Calculated properties

optB88-vdW gives SrCaPt<sub>2</sub>Ga (Imm2, orthorhombic) (-1.5% (010) biaxial strain) a DOS within ~0.2 eV of E<sub>F</sub> of 0.391 states/eV per atom. r2SCAN gives Ba<sub>4</sub>CaSe<sub>5</sub> (I4/mmm, tetragonal) a softest optical mode frequency at q = 0 (negative if unstable) of 33.63 cm-1, an average high-frequency dielectric constant of 4.829, a mean long-wavelength refractive index of 2.197 and a birefringence n<sub>∥</sub> − n<sub>⊥</sub> relative to the optic axis of 0.002. LDA gives K<sub>4</sub>SeTe (R-3m, rhombohedral) an electron effective mass m* of 0.28 m_0. HSE06 gives CdHgZn2Te4 (Cm) (-1% uniaxial strain along [100]) a calculated E<sub>g</sub>^dir of 1.256 eV, a total energy per atom referenced to zero strain of 0.625 meV per atom and a uniaxial tensile stress (negative in compression) of -0.623 GPa. HSE03 gives NaNbS<sub>2</sub> (P-6m2, hexagonal) a calculated band-gap energy of 0.86 eV. HSE06 predicts that In4AlAs4Sb (R3m) has a calculated E<sub>g</sub>^dir of 0.520 eV. r2SCAN gives Mg<sub>3</sub>Hf<sub>2</sub>ZrPd<sub>6</sub> (Immm, orthorhombic) a calculated band-gap energy of 0.00 eV. rVV10 gives In<sub>2</sub>CdF<sub>4</sub> (I4/mmm, tetragonal) a softest optical mode frequency at q = 0 (negative if unstable) of 56.38 cm-1. SCAN predicts that PtIrNi<sub>2</sub>Si<sub>2</sub> (P3m1, trigonal) has a V/N of 12.8 A^3/atom. PET-OMat-S (machine-learned potential) gives CaMgS2 (Cmcm) a softest optical mode frequency at q = 0 (negative if unstable) of -33.00 cm-1. r2SCAN gives Mg<sub>3</sub>Cd<sub>3</sub>Se<sub>2</sub>Te<sub>4</sub> (P3m1, trigonal) an a of 4.492 Å, a unit cell dimension c of 21.96 Å, a volumetric mass density of 4.665 g/cc, an average nearest-neighbour interatomic distance of 2.716 Å, a distance from tellurium to the closest atom in its first coordination shell of 2.774 Å and a longest Te bond length in the first coordination shell of 2.838 Å. MACE-MPA-0 (machine-learned potential) predicts that CaGa<sub>2</sub>As<sub>2</sub>O<sub>7</sub> (R32, rhombohedral) has a V/N of 16.0 A^3/atom. HSE06 gives NaAgCdGeSe<sub>4</sub> (I-4, tetragonal) (remark: without LO-TO splitting) a top zone-centre optical mode of 280 cm-1. PET-OMat-S (machine-learned potential) predicts that InAlO<sub>3</sub> (R3m, rhombohedral) (under 3 GPa) has an average κ<sub>L</sub> at 300 K of 26.19 W m⁻¹ K⁻¹, a lattice thermal conductivity perpendicular to the c axis at 300 K of 27.97 W m⁻¹ K⁻¹, a phonon thermal conductivity along the c-axis at 300 K of 22.62 W m⁻¹ K⁻¹ and an average lattice thermal conductivity of the isotopically pure crystal at 300 K of 26.24 W m⁻¹ K⁻¹. r2SCAN predicts that Ti<sub>3</sub>GaC<sub>2</sub> (P6<sub>3</sub>/mmc, hexagonal) has a V/N of 12.5 A^3/atom. PBEsol predicts that CaLaNS (R3m, rhombohedral) has an electron effective mass m* of 0.59 m_0. WC gives SrInClBr2 (P21/m) a reciprocal of the direction-averaged inverse hole effective mass of 4.674 m_0. r2SCAN predicts that Sn2Ta3SbO12 (P1) has an electron effective mass m* of 0.89 m_0. BLYP gives Ca<sub>2</sub>AgAl<sub>7</sub> (P4mm, tetragonal) a calculated band-gap energy of 0.00 eV. LDA gives Rb3AuSeS (R3c) (on the lattice of K3AuSeS) a calculated band-gap energy of 2.13 eV. r2SCAN gives ilmenite-type zinc metatitanate (uniaxial strain ∥ [0001]: +1.5%) a softest optical mode frequency at q = 0 (negative if unstable) of 133.3 cm-1, an average high-frequency dielectric constant of 5.288, a mean long-wavelength refractive index of 2.300 and a birefringence n<sub>∥</sub> − n<sub>⊥</sub> relative to the optic axis of -0.211. PBEsol gives Lu2N (R-3m) a B<sub>0</sub> of 99 GPa. r2SCAN predicts that InGaPSb (R3m, rhombohedral) (uniaxial strain ∥ [0001]: +2.4%) has a softest optical mode frequency at q = 0 (negative if unstable) of 35.90 cm-1. SOGGA11 predicts that AgCuAl<sub>2</sub>S<sub>4</sub> (I-42m, tetragonal) has an electron effective mass m* of 0.21 m_0. PBEsol gives YCuGa5 (P4/mmm) a DOS within ~0.2 eV of E<sub>F</sub> of 0.386 states/eV per atom, a Voigt–Reuss–Hill shear modulus of 32.81 GPa, an isotropic Young's modulus in the Voigt–Reuss–Hill (VRH) scheme of 86.76 GPa, a C<sub>11</sub> of 134.6 GPa, a C<sub>12</sub> of 37.25 GPa and a C<sub>13</sub> of 66.45 GPa. PET-OMat-S (machine-learned potential) predicts that Au4CuSi (P4/mmm) has a softest optical mode frequency at q = 0 (negative if unstable) of 50.37 cm-1. DD-RSH-CAM gives NaScOsH<sub>6</sub> (F-43m, cubic) a calculated band-gap energy of 4.73 eV. PET-OMAD-S (machine-learned potential) gives AuZn<sub>5</sub> (P-62m, hexagonal) (under 7.5 GPa) (remark: without LO-TO splitting) a top zone-centre optical mode of 233 cm-1. rVV10 gives GaCl<sub>2</sub>I (P-1, triclinic) (under 2 GPa) (remark: without LO-TO splitting) a top zone-centre optical mode of 390 cm-1. r²SCAN+rVV10 predicts that cubic cesium tribromogermanate (Pm-3m, cubic) has a formation energy of -1.42 eV per atom. MS-B86bl predicts that Cs3KRb2Au3I3 (#8) has a calculated E<sub>g</sub>^dir of 3.492 eV. r2SCAN gives Ir<sub>3</sub>Ga<sub>2</sub>Al (P4/mmm, tetragonal) a phonon-limited basal-plane resistivity at 300 K of 11.35 micro-ohm cm, a c-axis ρ<sub>e</sub>-ph at 300 K of 11.48 micro-ohm cm, an electron-phonon mass enhancement parameter λ of 0.181 and a mean free path l<sub>e</sub> of conduction electrons at 300 K of 25.36 nm.